Calculated properties

formula & system & functional & remark & ⁹¹Zr Fermi contact term A_iso [MHz] \\
\hline
baddeleyite (ZrO₂) & (Cl_O + V_O) complex, charge -2, spin 1/2, on the O site with 4 Zr at a mean 2.21 Å and the O site with 3 Zr at a mean 2.09 Å, about C1 symmetry, nucleus: Zr with 7 O at 2.06 to 2.25 Å, 3.44 Å from the atom with the most spin & HSE06 & hardly checked against measurements for such a metal; much of the isotropic part may be the PAW potential's error; the isotropic part is numerically unsure by about 3 MHz; the orbital term is left out, and may be large; the isotropic part lacks core polarization & -6.04 \\